Simulation summary

Calculations on CeRh2O5 in Pnma with r2SCAN yield an elastic stiffness constant C44 of 72.9 GPa, an elastic stiffness constant C55 of 82.1 GPa and an elastic stiffness constant C66 of 56.3 GPa.
Calculations on BaAg2NpBr8 in P-1 with r2SCAN+U yield an Ag–Br nearest-neighbor distance of 2.61 Å, a Np–Br nearest-neighbor distance of 2.76 Å and a Ba–Br nearest-neighbor distance of 3.20 Å.